Q: What does r²SCAN molecular dynamics give for one impact of a neutral 25 eV He atom on clean Si(100)-p(2×2) (buckled dimers) + 13.5 F/nm² (perpendicular impact on a slab at 0 K, lateral offsets of 0.72 Å from F lying 1.0 Å above the uppermost host atom and 1.81 Å from Si lying 0.2 Å below it, depth positive below that atom) (remark: one trajectory, not a mean)?
A: The kinetic energy of the slab (at 12.9 fs) is 2.06 eV, the kinetic energy of the slab (at 15.1 fs) is 2.45 eV, the kinetic energy of the slab (at 24 fs) is 4.92 eV, the kinetic energy of the slab (at 25.1 fs) is 6.79 eV, the kinetic energy of the slab (at 43.9 fs) is 8.64 eV and the kinetic energy of the slab (at 58.9 fs) is 8.08 eV.

Task: estimate the r²SCAN molecular dynamics result for one impact of a neutral 5 eV H atom on rearranged amorphous Al₂O₃ with F (perpendicular impact on a slab at 0 K, lateral offsets of 1.32 Å from F lying 0.7 Å above the uppermost host atom and 1.45 Å from Al lying 0.5 Å below it, depth positive below that atom) (remark: one trajectory, not a mean; a learned potential made the glass).
Answer: kinetic energy of the slab (at 77.2 fs) 0.44 eV